Calculated properties

diamond cubic Si in Fd-3m, Au on Si's site, charge -1, no free-carrier scattering / r2SCAN + T-matrix and Boltzmann transport (remark: this method missed its lab check on dopants that give free carriers; rough, as it's largely extrapolated to long waves; rough, as its electronic state depends on the k-points; sensitive to a small gap between the defect's levels) / 300 K lattice thermal conductivity at a defect density of 1E21 cm-3: 11.5 W/mK
SiMe3Cl adsorbed on bare Pt(111), coverage 0.94 per nm², intact / vdW-DF2 (remark: the same calculation in r2SCAN+rVV10 missed its lab check; at best metastable, as a reacted form is lower in r2SCAN+rVV10) / adsorption energy (negative if bound): -0.51 eV
interstitial fluorine in amorphous indium gallium zinc oxide (In:Ga:Zn = 2:1:1), fluoride site at q = -1, F–In bond lengths 2.11 and 2.30 Å, Fermi level at the CBM, referenced to ½F₂ / HSE06 (relaxed in HSE06) (remark: a learned potential made the glass; not checked against measurements; one site in one model; includes a lasting rearrangement of the glass) / formation energy of the defect in the -1 charge state: -3.03 eV
ZrAl3 in I4/mmm, (103) surface, outer planes as cut: Al/Al/Al/Zr at depths of 0.0/0.4/0.8/1.2 Å, axes: 4.0 × 4.0 × 17.3 Å / r2SCAN+rVV10//rev-vdW-DF2 (remark: not checked against measurements) / surface energy σ (at mid-range chemical potentials): 1.95 J/m^2
Hf-substituted Al₀.₇₅Sc₀.₂₅N in the zinc blende structure, 18.8% of cation sites, charge-balanced by empty cation sites (6.25% of cation sites), σ = 0, single SQS configuration, Al₂₄Sc₁₂Hf₉N₄₈ / HSE06 on r2SCAN+rVV10 geometries (remark: not checked against measurements) / energy relative to the wurtzite phase: 158.4 meV per formula unit
first transition state in the aqueous cleavage of the Ge-Ge bond of GeH2F-GeH3 (a cluster model of germanium) by F⁻, 3 further explicit waters, etchant at 1 mol/L, direct path with no adduct; at this point: Ge-F forms, Ge-O forms and Ge-Ge breaks / ωB97M-V/SMD//B3LYP-D4 / Ge–Ge(leaving group) Wiberg bond index: 0.20 / IAO charge on the central Ge atom: 1.21 e / IAO partial charge of the leaving germanium atom: -0.37 e
LuRh in Pm-3m / RPBE + Boltzmann transport with electron-phonon scattering (remark: the same calculation in r2SCAN missed its lab check on Hall coefficients for a constant mean free path; may not be converged) / ordinary Hall coefficient for ωcτ ≪ 1 at 295 K (RH < 0 for electrons): 0.402 ×10⁻¹⁰ m³/C / phonon-limited Hall mobility μH at 295 K: 10 cm² V⁻¹ s⁻¹
an isolated pair of neutral Na and Br atoms, lowest electronic state found, relative to the separate atoms / scalar-relativistic ωB97M-V (remark: not checked against measurements) / E_int at R = 1.8 Å: 0.096 eV / E_int at R = 2 Å: -2.294 eV